* InAsO$_{4}$·H$_{2}$O in P$\bar{1}$: r2SCAN ion-clamped dielectric constant (r²SCAN) 3.12
* BaTl$_{2}$F$_{4}$ in I4/mmm: r2SCAN ion-clamped dielectric constant (r²SCAN) 3.41